When the (11-20) surface of ScAgSn (P-6m2) (7.0 Å film) is calculated with vdW-DF, the electron work function is 3.94 eV.

We ran r2SCAN on a (101) slab of tetragonal ZnAuCa4 (#123) (10.5 Å thick) and found that its electron work function is 2.74 eV.

We ran r2SCAN on the (100) surface of Nb2Co2In (P4/mbm) (14.0 Å film) and found that its electron work function is 4.15 eV.

When a (100) slab of monoclinic SnCuAuAg (#11) (10.2 Å thick) is calculated with r2SCAN, the electron work function is 4.43 eV.

We ran PBEsol on a free-standing 2D crystal of MoVPtSe6 and found that its electron work function is 5.39 eV.

When a (110) slab of orthorhombic Au2NiLa (#63) (11.5 Å thick) is calculated with HISS, the electron work function is 4.29 eV.

We ran r2SCAN on a (101) slab of tetragonal Ti5Sb3 (#140) (9.6 Å thick) and found that its electron work function is 4.07 eV.

When As incorporated on the S sublattice (As_S) (site 2 of 3) in a sheet of MoWS3Se (As doping level: 16.7%) is calculated with PBEsol (remark: doubtful), the electron work function is 5.42 eV.

When a (10-10) slab of α-AlAgO2 (5.8 Å thick) is calculated with HSE06 (remark: doubtful), the electron work function is 6.06 eV.

We ran HSE06 on the (010) surface of Ti3MoC4 (C2/m) (7.6 Å film) and found that its electron work function is 3.89 eV.

We ran r2SCAN+SOC on a (001) slab of monoclinic V2Nb2C3 (#12) (10.0 Å thick) and found that its electron work function is 3.80 eV.

We ran r2SCAN on a (11-20) slab of rhombohedral Ti4C3Bi (#166) (7.9 Å thick) and found that its electron work function is 3.67 eV.

We ran r2SCAN+SOC on the (100) surface of CaZrIr2Al (I-4m2) (8.4 Å film) and found that its electron work function is 3.58 eV.

When the (10-10) surface of Ca2HfIr3 (P63/mmc) (4.9 Å film) is calculated with HSE06, the electron work function is 2.77 eV.

We ran r2SCAN on a (010) slab of orthorhombic ZnTa2Ti2 (#69) (6.5 Å thick) and found that its electron work function is 4.45 eV.

We ran HISS+SOC on a (010) slab of orthorhombic Al6Cu2RuW (#38) (8.5 Å thick) and found that its electron work function is 4.52 eV.

When a (001) slab of triclinic Al4GaCu7 (#2) (12.6 Å thick) is calculated with PBEsol, the electron work function is 4.64 eV.

When the (110) surface of MgY2Au (P4/mmm) (5.2 Å film) is calculated with r2SCAN+D3(BJ)-ATM, the electron work function is 3.59 eV.

We ran PBEsol on a (10-10) slab of hexagonal Mg2Ge (#189) (18.5 Å thick) and found that its electron work function is 3.71 eV.

We ran r2SCAN on a (10-10) slab of trigonal SnGa2Mn2 (#164) (3.8 Å thick) and found that its electron work function is 4.10 eV.

We ran r2SCAN+SOC on a (11-20) slab of rhombohedral GaLa2Te (#166) (8.6 Å thick) and found that its electron work function is 2.49 eV.

When a (110) slab of tetragonal Al5AuRu4 (#123) (6.4 Å thick) is calculated with r2SCAN, the electron work function is 4.83 eV.

We ran PBEsol on a (100) slab of tetragonal Rh3Ru (#139) (5.7 Å thick) and found that its electron work function is 5.01 eV.

We ran optB88-vdW on a (010) slab of orthorhombic Mo2C (#58) (7.8 Å thick) and found that its electron work function is 3.34 eV. In experiments on Mo2C (phase not stated), the work function is 4.74 eV.

We ran HSE06 on a (11-20) slab of trigonal MoTa2Ti6 (#147) (11.8 Å thick) and found that its electron work function is 3.44 eV.

We ran PBEsol on a thin (100)-oriented layer of Ni4Pd4Rh (thickness: approx. 8 Å, indexing: ordered cell, substitution: Pt for outermost Ni) and found that its electron work function is 5.27 eV.

When a (101) film of Sr3Co2O4Cl2 (about 8 Å thick, with Ni for the outermost Co) is calculated with HSE06 (remark: doubtful: the run may have ended in a false, metastable or unconverged electronic or spin state), the electron work function is 3.91 eV.

We ran r2SCAN+SOC on the (100) surface of BaMgAg2In (I-4m2) (9.0 Å film) and found that its electron work function is 3.22 eV.

When the (11-20) surface of TiMoC (R3m) (6.0 Å film) is calculated with r2SCAN, the electron work function is 3.34 eV.

We ran HSE06 on a (110) slab of monoclinic Sc8C2N3 (#12) (5.5 Å thick) and found that its electron work function is 3.12 eV.

We ran PBEsol on a (11-20) slab of rhombohedral ZnNiPdBa (#160) (6.5 Å thick) and found that its electron work function is 3.28 eV.

We ran MVS on a (100) slab of tetragonal Al4Cr3 (#139) (4.5 Å thick) (remark: doubtful) and found that its electron work function is 3.78 eV.